Crystal  Space group  Case  Method  Remark  Result  experiment
Li2IrO3 (lithium iridate)  C2/m  [001] axis strained uniaxially by +3%  DFT-PBEsol  -  net magnetization 0.17 μB/atom  -
CuPt-ordered GaP0.5As0.5  -  -  DFT (LDA)  -  relative energy E_rel (reference: P-4m2 ordering) 1.520 meV atom⁻¹  -
CrTiCN  R3m  -2% (0001) biaxial strain  DFT-PBEsol  -  lattice parameter a 2.900 Å; unit-cell parameter c 14.34 Å; density ρ 6.004 g/cm^3; nearest-neighbor distance averaged over all atoms 2.026 Å; smallest first-neighbour distance of nitrogen 2.071 Å; longest N–neighbour distance in the first coordination sphere 2.086 Å  -
YCo2Si2  I4/mmm  -  DFT-PBEsol  -  density of states within about 0.2 eV of the Fermi energy 0.560 states/eV per atom; Drude ħω_p (rms average over x, y and z) 3.942 eV; ab-plane unscreened plasma frequency 3.432 eV; bare c-axis plasma frequency ωp,c 4.803 eV; ρ0λ averaged over transport directions 13.88 10⁻¹⁶ Ω m²; product of resistivity and electron mean free path in the ab plane 16.22 10⁻¹⁶ Ω m²  -
Hf2W2C3  R-3m  +1.5% uniaxial strain along [0001], other dimensions held  DFT-r2SCAN  -  density of states within about 0.2 eV of the Fermi energy 0.497 states/eV per atom  -
RuAl (ruthenium aluminide)  P-6m2  lattice fixed to that of RuIr  DFT-PBEsol  -  nearest-neighbor distance averaged over all atoms 2.665 Å; avg. NN distance at the Al site (12 neighbors) 2.685 Å  -
Y2InGaO6  P-6m2  +3% (0001) biaxial strain  DFT-PBEsol  -  volume 13.5 Å³/atom  -
TaC (tantalum carbide)  P6_3/mmc  -  DFT-r2SCAN  -  bulk modulus B 268 GPa  TaC (Fm-3m): bulk modulus = 330 GPa (298 K, isothermal)
FeIrPtNi  P2/m  -  DFT-PBE  not the ground state  volume 13.6 Å³/atom  -
Hf2ZrSe5Te  Cm  +1.5% biaxial strain in the (100) plane  optB88-vdW  -  elastic strain energy 2.164 meV atom⁻¹; mean biaxial stress (tension positive) 0.899 GPa  -
orthorhombic iron diselenide  -  uniaxial ε_[001] = +3%, ε⊥ = 0  MACE-MPA-0 (machine-learned potential)  -  lowest ω_opt(Γ) (< 0 if imaginary) 110.5 1/cm  -
Cr3Fe3GaBi  Pm  [100] axis strained uniaxially by -4.5%  DFT-PBEsol  doubtful  longest Fe–neighbour distance in the first coordination sphere 3.267 Å; mean transverse strain ε_trans 2.428 %  -